1. InGa5N6 [Cm]: GLLB-SC m$_{e}$* 0.17 mₑ
2. orthorhombic ScPb$_{2}$NbO$_{6}$ [Amm2, no. 38], under biaxial strain of -1% in the (001) plane: MACE-MPA-0 (machine-learned potential) V/N 14.4 Å3/atom